Simulation summary

## amorphous InGaZnO4 with a low mass density of 4.75 g cm⁻³, O atom (neighbours Zn at 1.85 Å (which has 3 O), Zn at 1.93 Å (4 O), In at 2.04 Å (4 O); 2.91 Å from the defect) at an O vacancy (charge 0; the missing O was bonded to 1 In and 1 Ga; nearest metals In at 1.6 Å, Ga at 1.6 Å, In at 3.2 Å, Zn at 3.6 Å and Ga at 3.8 Å)
r2SCAN with half a core hole results
remark: such values missed their lab check; a learned potential made the glass
O K-edge onset energy relative to that of the same atom in the defect-free cell: -0.04 eV
change in oxygen K-edge X-ray absorption centroid energy from that of the same atom without the defect: -0.14 eV